{"compound": "wurtzite ZnO with Na on 8.33% of the cation sites and B on 8.33% of the cation sites", "system": "stress-free, one quasi-random Zn40Na4B4O48 cell", "method": "r2SCAN+rVV10", "average Born dynamical charge of O transverse to the c axis [e]": -1.98, "mean Z*zz of O (z ∥ c) [e]": -2.07}